Calculated properties

When the etch step (*Ge)SiI3 + I(g) → *Ge• + SiI4(g) (I• breaking the last Si-Ge back bond, from the Si side) on Ge(111) terminated with one H per outermost Ge atom (cell area 1.25 nm²) is calculated with r2SCAN+rVV10 (remark: its electronic state is in doubt; without the halogen atom's spin-orbit coupling), the ΔZPE of reaction (separated reactants → separated products) is -0.01 eV.